First-principles data

Cd2SeTe (space group P-4m2, #115), -2.4% biaxial strain in the (001) plane / DFT-PBEsol / lattice constant a: 4.351 Å / lattice constant c: 6.477 Å / mass density: 5.841 g/cm^3 / average nearest-neighbor distance: 2.681 Å / minimum distance from Se to its nearest neighbors: 2.649 Å / longest Se–neighbour distance in the first coordination sphere: 2.649 Å